{"compound": "Si(CH3)3(OC(CH3)(CHC(CH3)(O)))* → Si(CH3)2(OC(CH3)(CHC(CH3)(O)))* + CH3* on the Ru(0001) surface", "method": "r2SCAN+rVV10//rev-vdW-DF2", "remark": "the same calculation in rev-vdW-DF2 missed its lab check", "transition-state energy relative to the adsorbed reactant [eV]": 0.92, "TS energy vs. gas-phase reactant [eV]": -2.12}